Simulation summary

Q: What does r²SCAN give for an O atom (bonded to 1 In, 1 Ga and 2 Zn; 2.54 Å from the defect) at an O vacancy holding one H (charge +1; as H on metal; the missing O was bonded to 1 In and 3 Zn; nearest metals Zn at 2.0 Å, Zn at 2.1 Å, Zn at 2.4 Å, In at 2.5 Å and In at 3.0 Å) in amorphous In-Ga-Zn-O (In:Ga:Zn = 3:1:1) (remark: such values missed their lab check; a learned potential made the glass)?
A: The nuclear quadrupole coupling constant C_Q of ¹⁷O is -3.00 MHz and the EFG asymmetry parameter η is 0.81.

Q: What does rev-vdW-DF2 give for SiIN(CH3)2 adspecies on the Si termination of TaSi2(10-12) (remark: this method missed its lab check)?
A: The ΔE_f (references: CH4(g), NH3(g), SiH4(g), HI(g), H2(g)) is -0.87 eV.

Task: estimate the r2SCAN+rVV10 result for a free-standing (001) film of 8 cation layers cut from tetragonal (P42/nmc) HfO2 (indexed on a 3.6 × 3.6 × 5.2 Å cell, with 2 × (O replaced by 2 F) on each face per 25 Å² cell) (remark: not checked against measurements; the film left that phase as it relaxed, and what it became depends on the search).
Answer: average metal–fluorine bond distance for surface F bonded to 2 cations 2.12 Å and average Bader charge of 2-fold coordinated surface F -0.73 e

Task: estimate the rev-vdW-DF2 result for the band of the twist of GeH2 bonded to Ge and Si (one mode per cell) at the reacting site after the step Ge2H6(g) → Ge2H5* + H* (at neighbouring atoms of two dimers in one row (bare Si and bare Si)) on pristine Si(001)(2×1) (cell area 2.4 nm²) (remark: the product may have lower forms).
Answer: harm. freq. 584 cm^-1